DFT results

formula; symmetry; theory; result
TeClF3; P41; r2SCAN+rVV10; "mean Bader effective charge QB of Te 2.57 e; mean Bader effective charge QB of Cl -0.44 e; mean Bader effective charge QB of F -0.71 e"
CaEu2AsCl3; #123; r2SCAN+rVV10; "mean Bader effective charge QB of Ca 1.51 e; mean Bader effective charge QB of Eu 1.46 e; mean Bader effective charge QB of As -1.92 e; mean Bader effective charge QB of Cl -0.84 e"
PdAuSe4; #12; DFT (r2SCAN); "mean Bader effective charge QB of Pd 0.29 e; mean Bader effective charge QB of Au 0.11 e; mean Bader effective charge QB of Se -0.10 e"
Y2Ir4ZnSi3; P-4m2; DFT (r2SCAN); "mean Bader effective charge QB of Y 1.84 e; mean Bader effective charge QB of Ir -1.81 e; mean Bader effective charge QB of Zn 0.35 e; mean Bader effective charge QB of Si 1.06 e"